r2SCAN+rVV10 predicts that a (100)-oriented surface of orthorhombic BiNbO4 (bismuth niobate) [Pbcn, no. 60] has a surface energy of 0.70 J/m².
r2SCAN meta-GGA gives tetragonal Sc2Ni6C [P4/mmm, no. 123] a redness a* less yellowness b* of -6.9.
r2SCANh gives orthorhombic Sr2Nb2O7 (strontium pyroniobate) [Cmcm, no. 63] a magnetic moment of 0.00 μB per atom.
r2SCAN meta-GGA gives ZrRu3C [Pm-3m] a magnetic moment of 0.00 μB per atom.
Ziman's formula (on r2SCAN's electron-phonon coupling, with PBEsol's spin-orbit correction) gives Y2W2C3 [C2/m] a rise of the phonon-limited resistivity with temperature at 300 K of 0.448 % per K.
r2SCAN, without spin-orbit coupling, over all directions predicts that wurtzite lithium bromide [P63mc, no. 186] has an electron effective mass of 0.42 electron masses.
Boltzmann equation in PET-MAD, on a structure that the potential relaxed and DFT didn't predicts that hexagonal CdS (cadmium sulfide) [P63mc, no. 186] (temperature: 300) has a share of the lattice thermal conductivity that is tunnelling between modes at 300 K by the Boltzmann equation in a learned potential of 0.43 %, a share of the heat-carrying phonons' scattering that is by four-phonon collisions at 300 K by the Boltzmann equation in a learned potential of 34.9 %, a free path beyond which half of the heat is carried at 300 K by the Boltzmann equation in a learned potential of 135.4 nm, a lattice thermal conductivity along a at 300 K by the Boltzmann equation in a learned potential of 11.88 W/(m K), a lattice thermal conductivity along b at 300 K by the Boltzmann equation in a learned potential of 11.88 W/(m K) and a lattice thermal conductivity along c at 300 K by the Boltzmann equation in a learned potential of 13.31 W/(m K). As measured, CdS (greenockite, P63mc) has a thermal conductivity of 14 W/(m K) (in the basal plane). As measured, CdS (wurtzite, P63mc) has a thermal conductivity of 0.2 W/(cm K) (along c).
strained cells' stresses (r2SCAN+rVV10) predicts that orthorhombic HfSnS3 [Pnma, no. 62] has a longitudinal modulus, as AMSET was given it of 61 GPa.
the bands' velocities (r2SCAN, with PBEsol's spin-orbit correction) gives hexagonal GaHf3N2 [P63/mmc, no. 194] a plasma energy in r2SCAN, with any correction for spin-orbit coupling of 3.01 eV.
r2SCAN+rVV10 gives rhombohedral GaAlSb2 [R3m, no. 160] a magnetic moment of 0.00 μB per atom.
r2SCAN meta-GGA gives tetragonal Tl2MnSnSe4 [I-42m, no. 121] a density of 6.61 g/cm³, an energy above competing phases of -6 meV/atom and a cohesive energy of 3.20 eV/atom.
r2SCAN meta-GGA gives a (210)-oriented surface of orthorhombic NaHgIn [Pnma, no. 62] a work function of 3.45 eV.
r2SCAN with the gap of HSE06, with independent particles predicts that Ga4C3 [R-3m] has a film's extinction coefficient k at 365 nm of 0.40 and a film's refractive index n at 365 nm of 3.85.
r2SCAN meta-GGA gives rhombohedral CoInF6 [R-3, no. 148] a volume of 13.1 Å³ per atom.
r2SCAN meta-GGA gives a (10-13)-oriented surface of hexagonal HfZr [P-6m2, no. 187] a surface energy of 1.98 J/m².
anisotropic Eliashberg theory in r2SCAN gives orthorhombic V4C3 [Cmmm, no. 65] a superconducting temperature by anisotropic Eliashberg theory in r2SCAN, with any correction for spin-orbit coupling of 3.1 K.